DFT results

alpha-quartz SiO2 in P3121, (10-10) surface, 5.7 Å film | DFT-LDA | electron affinity (EA): 4.91 eV [observed: SiO2 (amorphous): electron affinity 0.9 eV (300 K, approximate)]
ordered Sc0.6In0.4N, film with its surfaces parallel to the (100) planes, slab thickness ca. 9 Å, Miller indices {211} in the underlying cubic lattice, Ga substitution at the outermost Sc positions | GGA-PBEsol | electron affinity (EA): 4.63 eV
BeSnP2 (beryllium tin phosphide), film with its surfaces parallel to the (110) planes, around 10 Å in thickness, indices relative to the ordered structure's axes, outermost P exchanged for As | DFT-LDA | electron affinity (EA): 4.79 eV
Y3AlN4 in R-3m, (11-20) surface, 5.0 Å film | r²SCAN | electron affinity (EA): 2.59 eV
GeAsSe in Pnna, sheet, 2 layers | PBEsol+D3(BJ) | electron affinity (EA): 4.00 eV
Zn4SSe2Te in P3m1, (11-20) surface, 4.0 Å film | DFT-LDA | electron affinity (EA): 3.01 eV
Cd2ZnS3 in C2, (100) surface, 6.0 Å film | GGA-PBE | electron affinity (EA): 3.68 eV
4H-Ge in P63/mmc, (0001) face, d_slab = 6.7 Å, hydrogen termination | MS2 | electron affinity (EA): 3.96 eV
rh-In2O3, (0001) face, slab thickness = 7.3 Å | DFT-LDA | electron affinity (EA): 5.59 eV [observed: In2O3 (Ia-3): electron affinity 4.5 eV]
rock-salt YN in Fm-3m, (110) surface, 10.4 Å film | vdW-DF-C09 | electron affinity (EA): 2.14 eV
Ga4AlP5 in R3m, (11-20) surface, 7.6 Å film | revPBE | electron affinity (EA): 3.95 eV
ordered In0.75Ga0.25P in R3m, (11-20) face, slab thickness = 6.1 Å | GGA-PBEsol | electron affinity (EA): 4.75 eV
TaVO5 (tantalum vanadium oxide) in P21/m, (010) face, slab thickness = 3.7 Å | r²SCAN | electron affinity (EA): 5.03 eV
ordered AlP0.5As0.5 in R3m, (11-20) face, slab thickness = 4.0 Å | GGA-PBE | electron affinity (EA): 3.73 eV
HfGeO4 in Cmmm, (100) surface, 13.0 Å film | GGA-PBE | electron affinity (EA): 6.71 eV
monoclinic HfO2 in P21/c, (001) face, slab thickness = 10.6 Å | HSE06@PBE | electron affinity (EA): 2.35 eV [observed: HfO2 (phase not stated): electron affinity 2.5 eV]